With LDA, we obtain for a neutral Ta vacancy in Ba3SrTa2O9 in P63/m (30-atom cell, from the pure elements) (remark: doubtful: it includes the strain energy of another functional's geometry) an E_f of 17.05 eV.
Calculations on the neutral platinum self-interstitial in La3Pt2NiZn3 in P-62m (27-atom supercell, referenced to the pure elements) with r²SCAN yield an E_f of -0.52 eV.
Calculations on a neutral vacant silicon site in Co4ZnSi3 in R3 (32-atom supercell, referenced to the pure elements) with PBEsol yield an E_f of 3.55 eV.
With rSCAN, we obtain for a neutral vacant aluminum site (next to 8 Al, 3 Nb and 1 W) in NbWAl6 in C2/m (24-atom supercell, referenced to the pure elements) (remark: doubtful: it includes the strain energy of another functional's geometry) an E_f of 1.43 eV.
With MS-B86bl, we obtain for neutral interstitial helium in YRuGa5 in P4/mmm (28-atom supercell, referenced to the pure elements) (remark: doubtful: it includes the strain energy of another functional's geometry) an E_f of 1.30 eV.
Calculations on a neutral vacant nitrogen site (5-fold site) in ScZr6N8 in Fm-3m (30-atom supercell, referenced to the pure elements) with HSE06 (remark: doubtful: it includes the strain energy of another functional's geometry) yield an E_f of 3.32 eV.
Calculations on a neutral Sn-on-Si antisite (4-fold site) in Sn3GeSi2N8 in R3m (28-atom cell, from the pure elements) with PET-OMat-S+D3(BJ) (machine-learned potential) yield an E_f of 2.09 eV.
Calculations on neutral antisite ruthenium on the iridium sublattice (next to 6 La and 1 Ru) in La6RuIr2Rh in R3 (30-atom supercell, referenced to the pure elements) with r2SCAN+D3(BJ)-ATM yield an E_f of 1.25 eV.